Computed values

LiCrAs₂O₇ [C2, no. 5] was studied in r2SCAN+U, where its hole mass (at 5° from a) equals 7.7 m_e, its hole mass (along b) equals 8.1 m_e and its hole mass (at 5° from the normal to the ab plane) equals 30 m_e.

Within r²SCAN, columbite-type magnesium metavanadate [Pbcn, no. 60] is found to have a hole mass (along c) of 2.4 m_e, a hole mass (along a) of 2.6 m_e and a hole mass (along b) of 7.4 m_e.